Computed values

crystal; symmetry; case; functional; remark; result
Ru; P63/mmc, no. 194; vacancy-mediated jump of one Mo solute atom into an adjacent vacant Ru site, d = 2.7 Å, Δ(x, y, z) = (1, 1, 0) in fractional coordinates; RPBE; not checked against measurements; saddle-point energy relative to the initial state 1.79 eV
unsupported 6-cation-layer (001) slab cleaved from ferroelectric o-Hf0.5Zr0.5O2 (Pca21); -; [001] polar axis, Hf and Zr on alternating atomic planes, coverage per 26 Å² of 1 OH⁻ (positive face) and 1 H⁺ (negative face); one-shot HSE06 on r²SCAN+rVV10 orbitals and geometries; "this method missed its lab check; sensitive to the arrangement of H; the k-mesh can miss a band edge"; "bulk-referenced ionization potential of the positively polarized surface 7.60 eV; E_vac − E_VBM(bulk) at the negative polar surface 7.46 eV"
B-Nb2O5; C2/c, no. 15; Ru replacing Nb; HSE; -; "zero-phonon line energy E_ZPL for capture of a hole by the defect with charge -1 2.33 eV; relaxation energy for hole capture in charge state -1 0.73 eV; mean phonon energy ħω for hole capture at q = -1 88 meV; Huang–Rhys factor S (lower bound, hole capture, q = -1) 8.3; classical barrier for nonradiative hole capture in charge state -1 0.88 eV; luminescence band maximum for radiative capture of a hole by the defect with charge -1 1.60 eV"
amorphous In-Ga-Zn oxide (In:Ga:Zn = 5:1:6); -; "In atom (bonded to 5 O; 3.72 Å from the defect) at an O vacancy holding one H (charge +1; as H on metal; the missing O was bonded to 1 In and 3 Zn; nearest metals Zn at 1.8 Å, In at 2.1 Å, Zn at 2.4 Å, Zn at 2.4 Å and In at 3.6 Å)"; r²SCAN; "not checked against measurements; a learned potential made the glass; without the cell's charged background, about 0.2 eV higher per unit of positive charge; with the core hole its sign may differ"; "initial-state In 1s core-level binding energy shift relative to the In average in the defect-free film 0.37 eV; change in the atom's initial-state In 1s binding energy on introducing the defect 0.03 eV"
aqueous Si(OH)3-CH2SiH3 + HF2⁻ reaction (Si-C bond broken, SiC or SiCO cluster model); -; 6 extra explicit H2O, [etchant] = 1 M, associative pathway; PBE0-D3(BJ)/SMD//B3LYP-D4; this method missed its lab check; "maximum Gibbs energy rise from the reactants or any minimum to a later transition state at 25 °C 143.7 kJ mol⁻¹; log10 of the per-bond transition state theory rate in s⁻¹ at 25 °C in 1 M etchant -12.4"
gas-phase reaction La(NiPr2)3 → La(NiPr2)2 + NiPr2; -; -; r²SCAN-D4//PBE0-D3(BJ); not checked against measurements; BDE_298 328.0 kJ mol⁻¹
reaction SiCl2* → SiCl* + Cl* on Ni/Si-terminated NiSi(111) precovered with 3.5 Cl per nm²; -; slab area 1.16 × 10⁻¹⁴ cm² per cell; r²SCAN+rVV10//rev-vdW-DF2; "the same calculation in rev-vdW-DF2 missed its lab check on clean surfaces' barriers; the saddle has no imaginary mode on a rigid slab; the surface itself rearranges; the layer rearranges into a higher form than its reference, and a lower one may exist; any barrier to entering the layer is left out"; apparent activation barrier, referenced to the gas-phase reactant -2.03 eV
C on Si's site with added H near the interface of HfO2/SiO2 on Si0.75Ge0.25(001) strained to Si; -; 3.1 Å into the Si0.75Ge0.25 from interface 1, its upper (001) face against SiO2; r²SCAN; "one site in one model; not checked against measurements"; "hydrogen binding energy (positive when bound, relative to the free atom) for a charge-conserving reaction at q = 0 2.21 eV; H binding energy Eb (free-atom reference, EF at the Si0.75Ge0.25 VBM, positive = bound) 2.21 eV; Eb vs. free H atom (EF = Ev + Eg/2 in Si0.75Ge0.25, > 0 if bound) 2.21 eV; H removal energy referenced to the free atom at EF = Ev + Eg of Si0.75Ge0.25 (positive if bound) 2.32 eV"
elementary step BHOH* + * → BOH* + H* on Mo(321); -; -; rev-vdW-DF2; this method missed its lab check; reaction barrier measured from the adsorbed reactant 0.18 eV
wurtzite AlN with 50% Sc on the cation sublattice, the Sc atoms filling neighboring basal planes in turn; -; monodomain state, Al24Sc24N48 cell at its equilibrium lattice parameters; r²SCAN; -; "33 component of the piezoelectric strain tensor d 13.8 pm/V; 31 component of the piezoelectric strain tensor d -5.7 pm/V; 15 component of the piezoelectric strain tensor d -4.6 pm/V; piezoelectric strain coefficient d33,f of a laterally clamped film, along c 7.27 pm/V"
the aqueous cleavage of the Si-O bond of SiF3-OAs(OH)2 (a cluster model of arsenic-doped oxide) by OH⁻; -; 3 further explicit waters, etchant at 1 mol/L, associative path; r²SCAN-D4/SMD//B3LYP-D4; this method missed its lab check; "relative Gibbs energy of the pre-reactive complex (25 °C, separated reactants as zero) -23.7 kJ mol⁻¹; ΔG‡(TS1) vs. separated reactants (Si–O formation + H transfer, 25 °C) -5.7 kJ mol⁻¹; free-energy difference at 25 °C (first intermediate, an adduct, minus separated reactants) -73.2 kJ mol⁻¹; free energy of the second transition state (formation of the Si–O bond) relative to the isolated reactants at 25 °C -36.7 kJ mol⁻¹; ΔG of the second intermediate vs. separated reactants (adduct, 25 °C) -44.7 kJ mol⁻¹; free energy of the third transition state (3 hydrogen transfers) relative to the isolated reactants at 25 °C -23.7 kJ mol⁻¹"
a-In–Ga–Zn–O with cation ratio In:Ga:Zn = 1:2:1; -; O atom (neighbours Ga at 1.79 Å (which has 4 O), In at 2.10 Å (5 O), In at 2.20 Å (6 O)), no defects, quench #1, broadening = 1 eV, energy calibrated to expt. ZnO peak; r²SCAN with half a core hole; "not checked against measurements; a learned potential made the glass"; "oxygen K-edge photoabsorption cross section at peak 1 of 2 0.90 Mb; O K-edge absorption cross section at the 2nd of 2 peaks 0.92 Mb"